First-principles data

Task: estimate the PW91 result for InAlO₃ (indium aluminum oxide) (space group Cm, no. 8) (remark: doubtful: it includes the strain energy of another functional's geometry).
Answer: formation energy -2.17 eV per atom